Calculated properties

1. HfTiPd₄Zn₂ [P4/mmm]: r2SCAN mean Bader basin volume (Hf) 12.7 Å³, mean Bader basin volume (Ti) 9.8 Å³, mean Bader basin volume (Pd) 18.8 Å³, mean Bader basin volume (Zn) 12.6 Å³
2. Al2AsP [I-42d]: r2SCAN energy of formation -0.7 eV per atom
3. TiRh₆Al₅ [Cmmm]: r2SCAN mean Bader basin volume (Ti) 8.7 Å³, mean Bader basin volume (Rh) 21.1 Å³, mean Bader basin volume (Al) 5.3 Å³
4. Sr2Pt2Al [Fdd2]: r2SCAN interband ε2 (3 eV) 6.7, interband ε2 (5 eV) 4.9
5. MoIr₅ [P6̄2m]: r2SCAN nearest neighbours (Ir–Ir) 2.70 Å, nearest neighbours (Mo–Ir) 2.72 Å
6. YMn₃(BO₃)₄ [R3]: r2SCAN+U electron density of states mass 1.5 m_e, effective density of conduction states at 300 K 4.6e+19 per cm³, distance to the next conduction band of its spin 0.09 eV, distance to the conduction bottom of the other spin 2.39 eV, hole mass 6.9 m_e, hole density of states mass 6.4 m_e
7. CoRh₂Te₄ [C2/m]: r2SCAN log moment slope with log volume 1.05, hydrostatic bulk modulus 67.6 GPa
8. Y₄IrTe₂Se [P2/m]: r2SCAN+rVV10 electrons per atom (filled shells, Y 4d) 2.0, band centre from the Fermi level (filled shells, Y 4d) -3.03 eV, electrons per atom (filled shells, Ir 5d) 8.1, band centre from the Fermi level (filled shells, Ir 5d) -2.68 eV, electrons per atom (filled shells, Te 5s) 1.7, band centre from the Fermi level (filled shells, Te 5s) -12.14 eV
9. V4Mo3Pd [P4/mmm]: r2SCAN colour CIELAB (L*) 84, colour CIELAB (a*) 0.00, colour CIELAB (b*) 2, colour CIELAB (C*) 2
10. Ta₂V₃Cr [R3̄m]: r2SCAN reflectance (450 nm) 64 %, reflectance (550 nm) 61 %, reflectance (633 nm) 63 %, reflectance (650 nm) 63 %
11. Sr₃YbI₈ [Cm]: r2SCAN+rVV10 field gradient Vzz (Yb) 3.50 ×10²¹ V/m², field gradient's asymmetry (Yb) 0.58
12. Ca₃Hg₂In [P4/mmm]: r2SCAN mean Bader basin volume (Ca) 15.2 Å³, mean Bader basin volume (Hg) 38.2 Å³, mean Bader basin volume (In) 40.7 Å³